Calculated properties

- MgCdSSe [Pmm2], -0.8% isotropic strain within the (010) plane: PET-MAD-S 1.6+D3(BJ) (machine-learned potential) κ_l,avg (300 K) 8.889 W m⁻¹ K⁻¹, average κ_L at 300 K (isotopically pure) 9.231 W m⁻¹ K⁻¹